When adsorbed MoCl5 on fluorinated bixbyite-phase In2O3(111) with a bridging F density of 3.4 nm⁻² (coverage 0.56 per nm², reacted: split into MoOCl4 (with O from the surface, on F and In) and Cl (on In), 1 Mo-Cl bond opened) is calculated with r2SCAN+rVV10 (remark: not checked against measurements; other products may be lower), the reactive adsorption energy from the gas (negative if exothermic) is -3.75 eV.